First-principles data

We ran AM05 on AsRhS (Pca2<sub>1</sub>) (remark: doubtful: it includes the strain energy of another functional's geometry) and found that its E<sub>f</sub> is -0.65 eV per atom.